Simulation summary

ThHf$_2$N$_4$ (Cmcm, orthorhombic) was studied in r2SCAN+rVV10, where its D$_{calc}$ equals 11.60 g/cm³, its energy above the lowest-energy combination of other phases equals -46 meV per atom, its cohesive energy of the solid equals 7.53 eV/atom and its DOS(E$_F$) equals 0.02 per eV per atom.
Li$_2$Cu$_7$Ga$_3$ (I4/mmm, tetragonal) was studied in r2SCAN meta-GGA, where its D$_{calc}$ equals 7.55 g/cm³, its energy above the lowest-energy combination of other phases equals 9 meV per atom, its cohesive energy of the solid equals 3.40 eV/atom and its DOS(E$_F$) equals 0.26 per eV per atom.
TbHBr2 (P63/mmc) was studied in r2SCAN meta-GGA, where its D$_{calc}$ equals 5.69 g/cm³ and its energy above the lowest-energy combination of other phases equals -52 meV per atom.
Within r2SCAN meta-GGA, InAlSe$_2$ (I4/mcm, tetragonal) is found to have a D$_{calc}$ of 4.84 g/cm³, an energy above the lowest-energy combination of other phases of -47 meV per atom, a cohesive energy of the solid of 3.61 eV/atom and a DOS(E$_F$) of 0.06 per eV per atom.
KCu$_2$H$_3$P$_2$O$_8$F$_2$ (C2/m, monoclinic) was studied in r2SCAN+U+rVV10, where its D$_{calc}$ equals 3.40 g/cm³ and its energy above the lowest-energy combination of other phases equals 2 meV per atom.
HfSiAs (P4/nmm, tetragonal) was studied in r2SCAN meta-GGA, where its D$_{calc}$ equals 8.82 g/cm³, its energy above the lowest-energy combination of other phases equals 21 meV per atom, its cohesive energy of the solid equals 5.38 eV/atom and its DOS(E$_F$) equals 0.30 per eV per atom.
Experiment gives P2H (phase not stated) a density of 1.83 g/cm³ (292 K). Within r2SCAN+rVV10, P$_2$H (C2/m, monoclinic) is found to have a D$_{calc}$ of 2.07 g/cm³, an energy above the lowest-energy combination of other phases of 12 meV per atom and a cohesive energy of the solid of 3.14 eV/atom.
Ge$_2$Te$_3$ (P$\bar{3}$1m, trigonal) was studied in rev-vdW-DF2, where its D$_{calc}$ equals 5.94 g/cm³, its energy above the lowest-energy combination of other phases equals 52 meV per atom and its DOS(E$_F$) equals 0.44 per eV per atom.